1. intermetallic Pd₂PtCu (Imma): r²SCAN centre of the filled Cu d states -2.00 eV